DFT results

Crystal; Space group; Method; Result
MgZnHg4Te6; Cm; HSE06; "calculated density 6.761 g/cc; mean nearest-neighbour (NN) spacing 2.755 Å; lattice parameter a 7.927 Å; b 13.72 Å; length of lattice vector c 7.927 Å; angle β between the conventional lattice vectors a and c 109.2 deg"
Ag2CuAl3; P4/mmm, #123; r²SCAN; "calculated density 6.495 g/cc; mean nearest-neighbour (NN) spacing 2.707 Å; lattice parameter a 2.825 Å; length of lattice vector c 11.54 Å; average Ag-site bond length (8 nearest neighbors) 2.842 Å"